Within HSE06, a neutral V vacancy in ZrVSe4 (space group P21) (24-atom cell, from the pure elements) (remark: doubtful: it includes the strain energy of another functional's geometry) is found to have a defect formation energy of 4.27 eV.